Simulation summary

Formula  Symmetry  System  Theory  Remark  Result
MoSSe  No. 6  -  PBE+D3(BJ)  -  mean layer spacing 6.207 Å
CdPbS2(10-10) slab  No. 166  slab thickness = 3.5 Å  PBE+D3(BJ)  -  IP 4.3 eV
palladium(II) selenate  No. 15  Ag atom occupying a Pd lattice site (Ag_Pd), 25% Ag-doped  PW91  -  theoretical widest DOS gap near the Fermi level EF 0.900 eV; theoretical energy of the lowest unoccupied state relative to the highest occupied state 0.091 eV
B2 CoTi  -  -  MEAM (force field)  -  cell volume per atom 12 Å^3/atom
Mo3W(0 1 0) slab  No. 65  slab thickness = 8.9 Å  PW91  doubtful: it includes the strain energy of another functional's geometry  specific surface energy 2.9 J/m²
Cd2MgCl6  No. 162  free-standing 2D crystal, 2 layers thick  r2SCAN+D3(BJ)  doubtful  direction-averaged hole mass mh (harmonic mean) 1.367 m_0
AlCu(1 1 0) slab  No. 123  slab thickness = 10.3 Å  GGA-PBE  -  specific surface energy 1.1 J/m²
palladium  -  -  GGA-PBE  doubtful  density of states within about 0.4 eV of the Fermi energy 1.608 states/eV per atom